DFT results

* reaction Mo(PhEt)2* → Mo(cyclo[C(CHCH3)CHCHCHCHCH])(PhEt)* + H* on Mo(110) precovered with 4.6 NH per nm², 1.75 nm² cell, PhEt: ethylbenzene: harmonic transition-state theory on rev-vdW-DF2 (remark: this method missed its lab check on clean surfaces' barriers; any barrier to entering the layer is left out; may be too fast, as any rise to the separated fragments isn't counted) decadic logarithm of the reactive sticking coefficient at 300 °C in the absence of blocking by the layer 0.0
* reaction Ru(PhEt)(chd)* → Ru(cyclo[CH2CHCHCHCHCH])(PhEt)* + H* on Ru(0001) precovered with 1.3 PhEt per nm², 1.59 nm² cell, PhEt: ethylbenzene, chd: 1,3-cyclohexadiene: harmonic transition-state theory on rev-vdW-DF2 (remark: this method missed its lab check on clean surfaces' barriers; any barrier to entering the layer is left out; may be too fast, as any rise to the separated fragments isn't counted) decadic logarithm of the reactive sticking coefficient at 300 °C in the absence of blocking by the layer -0.1